DFT results

When the reaction N2* → 2 N* on Al/Rh-terminated RhAl(110) is calculated with harmonic transition-state theory on RPBE//rev-vdW-DF2 (remark: a much lower path may exist), the lg(k_fwd/s⁻¹) at 200 °C is -26.0, the lg(k_fwd/s⁻¹) at 300 °C is -19.4, the lg(k_fwd/s⁻¹) at 400 °C is -14.8, the log10(k_rev/s⁻¹) at 300 °C, per site at unit coverages is -6.8 and the log10 of the reaction probability per incident gas molecule at 300 °C is -33.7. When the surface reaction H2_ads → 2 H_ads at the Hf/N-terminated (100) surface of HfN is calculated with harmonic transition-state theory on optB88-vdW//rev-vdW-DF2 (remark: the same calculation in rev-vdW-DF2 missed its lab check on barriers; the program warned about an electronic state), the lg(k_fwd/s⁻¹) at 200 °C is 6.9, the lg(k_fwd/s⁻¹) at 300 °C is 7.7, the lg(k_fwd/s⁻¹) at 400 °C is 8.2, the log10(k_rev/s⁻¹) at 300 °C, per site at unit coverages is 1.8 and the log10 of the reaction probability per incident gas molecule at 300 °C is -4.8. When c-[CCCCHCHCH]* → CCHCHCHCC* on Rh(211) is calculated with harmonic transition-state theory on optB88-vdW//rev-vdW-DF2 (remark: the same calculation in rev-vdW-DF2 missed its lab check on barriers; the barrier may be too low, as DFT didn't follow the whole path), the lg(k_fwd/s⁻¹) at 200 °C is 6.5, the lg(k_fwd/s⁻¹) at 300 °C is 7.5, the lg(k_fwd/s⁻¹) at 400 °C is 8.3 and the log10 of the reverse rate constant in s⁻¹ at 300 °C is 3.8. When *MoCl5 → *MoCl4 + *Cl on CH3*-precovered Mo(110), 3.6 CH3* nm⁻² (1.12 nm² cell) is calculated with harmonic transition-state theory on RPBE//rev-vdW-DF2 (remark: a bond is so stretched that an adsorbate may be little more than its pieces; an adsorbed state may be short-lived; it may split as it lands; the saddle has no imaginary mode on a rigid slab; the layer rearranges into a higher form than its reference, and a lower one may exist; may be too fast, as any rise to the separated fragments isn't counted), the lg(k_fwd/s⁻¹) at 200 °C is 9.1, the lg(k_fwd/s⁻¹) at 300 °C is 9.7 and the lg(k_fwd/s⁻¹) at 400 °C is 10.1. We ran harmonic transition-state theory on RPBE//rev-vdW-DF2 on the reaction CH3C(CH2)(O)C(CH)CH2* → CH3C(CH)(O)C(CH)CH2* + H* on Ru(10-11) and found that its lg(k_fwd/s⁻¹) at 200 °C is 7.1, its lg(k_fwd/s⁻¹) at 300 °C is 8.2, its lg(k_fwd/s⁻¹) at 400 °C is 8.9 and its log10(k_rev/s⁻¹) at 300 °C, per site at unit coverages is 8.2. We ran harmonic transition-state theory on rev-vdW-DF2 on the reaction CCHCHCHCC* → CHCHCHC* + C2* on Al-terminated Al3Ti(110) (remark: this method missed its lab check on barriers; the barrier may be too low, as DFT didn't follow the whole path) and found that its lg(k_fwd/s⁻¹) at 200 °C is 3.0, its lg(k_fwd/s⁻¹) at 300 °C is 4.8, its lg(k_fwd/s⁻¹) at 400 °C is 6.1 and its log10(k_rev/s⁻¹) at 300 °C, per site at unit coverages is 3.9. When the reaction SiCl2N(CH3)2* → SiClN(CH3)2* + Cl* on Si-terminated Mo3Si(110) is calculated with harmonic transition-state theory on rev-vdW-DF2 (remark: this method missed its lab check on barriers), the lg(k_fwd/s⁻¹) at 200 °C is 9.0, the lg(k_fwd/s⁻¹) at 300 °C is 9.7, the lg(k_fwd/s⁻¹) at 400 °C is 10.2 and the log10(k_rev/s⁻¹) at 300 °C, per site at unit coverages is 9.8. When dissociation of adsorbed MoOCl into MoCl* and O* on Si-terminated Mo5Si3(110) is calculated with harmonic transition-state theory on optB88-vdW//rev-vdW-DF2 (remark: the same calculation in rev-vdW-DF2 missed its lab check on barriers; the saddle has no imaginary mode on a rigid slab), the lg(k_fwd/s⁻¹) at 200 °C is 11.4, the lg(k_fwd/s⁻¹) at 300 °C is 11.7, the lg(k_fwd/s⁻¹) at 400 °C is 12.0 and the log10(k_rev/s⁻¹) at 300 °C, per site at unit coverages is 8.6. When TiI4(a) → TiI3(a) + I(a) on Si-terminated C54-TiSi2(111) with 8.8 atoms/nm² of predeposited Si (1.36 nm² cell) is calculated with harmonic transition-state theory on optB88-vdW//rev-vdW-DF2 (remark: the same calculation in rev-vdW-DF2 missed its lab check on clean surfaces' barriers; may be too fast, as any rise to the separated fragments isn't counted), the lg(k_fwd/s⁻¹) at 200 °C is 9.9, the lg(k_fwd/s⁻¹) at 300 °C is 10.3, the lg(k_fwd/s⁻¹) at 400 °C is 10.6 and the log10 of the reaction probability per incident gas molecule at 300 °C is 0.0. When Cl loss from adsorbed cyclo[C(CH3)(SiCl2)CHCHCHCH] to give adsorbed cyclo[C(CH3)(SiCl)CHCHCHCH] and adsorbed Cl on Sc/Si-terminated ScSi(010) (axes ordered c < a < b) is calculated with harmonic transition-state theory on optB88-vdW//rev-vdW-DF2 (remark: the same calculation in rev-vdW-DF2 missed its lab check on barriers), the lg(k_fwd/s⁻¹) at 200 °C is 10.2, the lg(k_fwd/s⁻¹) at 300 °C is 10.8 and the lg(k_fwd/s⁻¹) at 400 °C is 11.2. We ran harmonic transition-state theory on r²SCAN+rVV10//rev-vdW-DF2 on *CH3NC(CH3)NCH → *CH3NC(CH3)NC + *H on the Al/Ni-terminated NiAl(110) facet (remark: the same calculation in rev-vdW-DF2 missed its lab check on barriers) and found that its lg(k_fwd/s⁻¹) at 200 °C is 4.7, its lg(k_fwd/s⁻¹) at 300 °C is 6.2, its lg(k_fwd/s⁻¹) at 400 °C is 7.2 and its log10(k_rev/s⁻¹) at 300 °C, per site at unit coverages is 7.1. We ran harmonic transition-state theory on r²SCAN+rVV10//rev-vdW-DF2 on the reaction CH3N(CH3)CH2CHN(CH3)CH3* + O* → CH3N(CH3)CH2CN(CH3)CH3* + OH* on the Ni(111) surface (remark: the same calculation in rev-vdW-DF2 missed its lab check on barriers) and found that its lg(kf/s⁻¹) at 200 °C, site-normalised, unit coverages is 2.9, its lg(kf/s⁻¹) at 300 °C, site-normalised, unit coverages is 4.7, its lg(kf/s⁻¹) at 400 °C, site-normalised, unit coverages is 6.1 and its log10(k_rev/s⁻¹) at 300 °C, per site at unit coverages is 1.6. When the reaction cyclo[C(CH2CH3)CH2CH2CHCH]* → EtCpH* + H* on Al/Ir-terminated IrAl(110) (EtCpH: 1-ethylcyclopentadiene) is calculated with harmonic transition-state theory on RPBE//rev-vdW-DF2 (remark: the barrier may be too low, as DFT didn't follow the whole path), the lg(k_fwd/s⁻¹) at 200 °C is 7.1, the lg(k_fwd/s⁻¹) at 300 °C is 8.2, the lg(k_fwd/s⁻¹) at 400 °C is 8.9 and the log10(k_rev/s⁻¹) at 300 °C, per site at unit coverages is 1.3. We ran harmonic transition-state theory on optB88-vdW//rev-vdW-DF2 on the elementary step CH3CH(CH2)NCHCNC(CH2)CH2* → CH3CH(CH2)NCHCNCCH2* + CH2* on Ni-terminated δ-phase Ni2Si(100) (b < a < c setting) (remark: the same calculation in rev-vdW-DF2 missed its lab check on barriers) and found that its lg(k_fwd/s⁻¹) at 200 °C is -1.5, its lg(k_fwd/s⁻¹) at 300 °C is 0.9, its lg(k_fwd/s⁻¹) at 400 °C is 2.7 and its log10(k_rev/s⁻¹) at 300 °C, per site at unit coverages is 7.8. We ran harmonic transition-state theory on optB88-vdW//rev-vdW-DF2 on C2H2(a) → 2 CH(a) over the Al/Sc-terminated Al3Sc(111) facet (remark: the same calculation in rev-vdW-DF2 missed its lab check on barriers) and found that its lg(k_fwd/s⁻¹) at 200 °C is 3.1, its lg(k_fwd/s⁻¹) at 300 °C is 4.9, its lg(k_fwd/s⁻¹) at 400 °C is 6.1, its log10(k_rev/s⁻¹) at 300 °C, per site at unit coverages is 6.7 and its log10 of the reaction probability per incident gas molecule at 300 °C is 0.0. When the surface reaction CH3N(CH3)CH2CN(CH2)CH3_ads → CH3N(CH2)CCH2_ads + N(CH3)2_ads on NiSi2(111), Si termination is calculated with harmonic transition-state theory on r²SCAN+rVV10//rev-vdW-DF2 (remark: the same calculation in rev-vdW-DF2 missed its lab check on barriers), the lg(k_fwd/s⁻¹) at 200 °C is 7.5, the lg(k_fwd/s⁻¹) at 300 °C is 8.6, the lg(k_fwd/s⁻¹) at 400 °C is 9.4 and the log10(k_rev/s⁻¹) at 300 °C, per site at unit coverages is 1.4.